Calculated properties

Task: estimate the GGA-PBEsol result for Al6N5As (R3) (+0.5% biaxial strain in the (0001) plane).
Answer: directional harmonic mean hole mass ⟨1/m$_{h}$*⟩⁻¹ 0.770 m_e, strain energy 0.642 meV per atom and average in-plane normal stress (+ tensile, − compressive) 1.762 GPa